Task: estimate the optB86b-vdW on r²SCAN geometries result for Ga in solid solution in molybdenum hemicarbide (Mo2C) in Pbcn (rich limits from the elemental reference phases or the onset of spontaneous vacancy formation, neglecting secondary compound phases) (remark: the same calculation in r2SCAN missed its lab check).
Answer: Mo-rich equilibrium activation enthalpy of diffusion via V_Mo, with its most stable site as the zero of energy 5.24 eV and C-rich equilibrium activation enthalpy of diffusion via V_Mo, with its most stable site as the zero of energy 4.96 eV